First-principles data

Calculations on gaseous HfCl3(NSi2H6) (name: trichloro(disilylamido)hafnium) with ωB97M-V//ωB97X-D3(BJ) yield a Hf 5d component of the MO hosting the attached electron after geometry relaxation of the anion of 61 %, a Hf 6s component of the MO hosting the attached electron after geometry relaxation of the anion of 20 %, a Cl 3p component of the MO hosting the attached electron after geometry relaxation of the anion of 7 %, a residual weight of the relaxed anion's extra-electron orbital after projecting out the occupied free-atom shells of 8 % and a √⟨r²⟩ of the excess-electron orbital at the anion's equilibrium structure of 1.8 angstrom.